Computed values

With r²SCAN+rVV10, we obtain for monoclinic UAu2Rb2Te4 (space group C2/m) a quadrupole coupling size (Au) of 520 MHz and a highest NQR line (Au) of 264 MHz. Calculations on orthorhombic OsPaCo2O8 (space group Cmmm) with r²SCAN+U yield a quadrupole coupling size (Os) of 140 MHz and a highest NQR line (Os) of 71.2 MHz. Calculations on cubic Bi4Au3La3 (space group I-43d) with r²SCAN+rVV10 yield a quadrupole coupling size (Au) of 37.9 MHz and a highest NQR line (Au) of 19.0 MHz. Calculations on orthorhombic Au2Pd2Ba3Ge4 (space group Immm) with r²SCAN yield a quadrupole coupling size (Au) of 533 MHz and a highest NQR line (Au) of 268 MHz. Calculations on orthorhombic Zn2IrSc (space group Pmmn) with r²SCAN yield a quadrupole coupling size (Ir) of 266 MHz and a highest NQR line (Ir) of 134 MHz. Calculations on hexagonal Ga5AuSc3 (space group P-62m) with r²SCAN yield a quadrupole coupling size (Au) of 11.7 MHz and a highest NQR line (Au) of 5.86 MHz. With r²SCAN, we obtain for orthorhombic Al5Ir2Ca (space group Immm) a quadrupole coupling size (Ir) of 332 MHz and a highest NQR line (Ir) of 168 MHz. With r²SCAN, we obtain for orthorhombic CuIrTi (space group Cmcm) a quadrupole coupling size (Ir) of 275 MHz and a highest NQR line (Ir) of 141 MHz. With r²SCAN, we obtain for tetragonal In5IrSc (space group P4/mmm) a quadrupole coupling size (Ir) of 116 MHz and a highest NQR line (Ir) of 58.0 MHz. Calculations on Sc4Pd2AuIn (space group R-3m) with r²SCAN yield a quadrupole coupling size (Au) of 84.1 MHz and a highest NQR line (Au) of 42.0 MHz. With r²SCAN, we obtain for tetragonal IrTi2 (space group I4/mmm) a quadrupole coupling size (Ir) of 217 MHz and a highest NQR line (Ir) of 109 MHz. Calculations on tetragonal AuCuPtSc (space group I-4m2) with r²SCAN yield a quadrupole coupling size (Au) of 151 MHz and a highest NQR line (Au) of 75.4 MHz. Calculations on Sc5Ni2Ir (space group I4/mcm) with r²SCAN yield a quadrupole coupling size (Ir) of 304 MHz and a highest NQR line (Ir) of 152 MHz. Calculations on tetragonal Mn2VTi3 (space group P4/mmm) with r²SCAN yield a quadrupole coupling size (Mn) of 12.6 MHz and a highest NQR line (Mn) of 3.79 MHz. Calculations on hexagonal AuSrSb (space group P63/mmc) with r²SCAN+rVV10 yield a quadrupole coupling size (Au) of 527 MHz, a highest NQR line (Au) of 263 MHz, a quadrupole coupling size (Sb) of 297 MHz and a highest NQR line (Sb) of 89.0 MHz. With r²SCAN+rVV10, we obtain for Rb3AuTe2 (space group R-3c) a quadrupole coupling size (Au) of 671 MHz and a highest NQR line (Au) of 335 MHz. With r²SCAN+rVV10, we obtain for monoclinic AuCsI2Br2 (space group P21/c) a quadrupole coupling size (Au) of 102 MHz and a highest NQR line (Au) of 52.0 MHz. Calculations on tetragonal Zn4AuAg3Sr2 (space group P-4m2) with r²SCAN yield a quadrupole coupling size (Au) of 259 MHz and a highest NQR line (Au) of 129 MHz. Calculations on tetragonal Au2CaBr8 (space group I422) with r²SCAN+rVV10 yield a quadrupole coupling size (Au) of 11.9 MHz and a highest NQR line (Au) of 6.14 MHz. With r²SCAN, we obtain for rhombohedral RuLa2Ba (space group R3m) a quadrupole coupling size (Ru) of 52.8 MHz and a highest NQR line (Ru) of 15.8 MHz. With r²SCAN, we obtain for tetragonal Ga2IrSc2 (space group P4/mbm) a quadrupole coupling size (Ir) of 764 MHz and a highest NQR line (Ir) of 382 MHz. With r²SCAN, we obtain for orthorhombic ZnCa2Sr (space group Cmcm) a quadrupole coupling size (Ca) of 0.918 MHz, a highest NQR line (Ca) of 0.187 MHz, a field gradient Vzz (Zn) of -3.33 ×10²¹ V/m², a field gradient's asymmetry (Zn) of 0.47, a quadrupole coupling size (Zn) of 9.82 MHz and a highest NQR line (Zn) of 2.83 MHz. With r²SCAN, we obtain for BaAu4In2 (space group I4/mcm) a quadrupole coupling size (Au) of 186 MHz and a highest NQR line (Au) of 104 MHz. With r²SCAN, we obtain for tetragonal Al2Os2LaB (space group P4/mmm) a quadrupole coupling size (Os) of 428 MHz and a highest NQR line (Os) of 231 MHz.